Computed values

At the r2SCAN level, an interstitial Sc solute atom in hydrogen-containing amorphous silicon nitride (SiN:H, 20% H) (charge state +1, averaged over the lowest-energy site in each cell) (remark: the glass is a bond-switching model; the guest binds to a flaw of the glass in some cells) shows a Bader charge of Sc of 1.98 e and a net spin moment of 0.0 μB.
According to r2SCAN, an extra Sc atom in organosilicate glass (SiCOH) with one methyl group to three Si (charge +2, mean over cells' lowest sites) (remark: the glass is a bond-switching model) has a Bader charge of Sc of 1.67 e and a net spin moment of 1 μB.
At the r2SCAN level, Sc<sub>Zr</sub> in cubic ZrN (zirconium nitride) (Fm-3m) shows a Bader charge of Sc of 1.77 e, a magnetic moment of Sc of 0 μB and a shortest Sc-N distance of 2.27 Å.
According to r2SCAN, the (N<sub>O</sub>–Sc<sub>Hf</sub>) defect complex in ordered Hf<sub>0.5</sub>Zr<sub>0.5</sub>O<sub>2</sub> (Pc) (polar orthorhombic phase, Hf and Zr in alternate (001) planes, charge +2, on the O site with 2 Hf at 2.04 to 2.13 Å and 1 Zr at 2.17 Å, atom: Sc with 6 O at 2.01 to 2.25 Å and 1 N at 2.09 Å, part of the defect) has a Bader charge of Sc (ground state) of 2.02 e.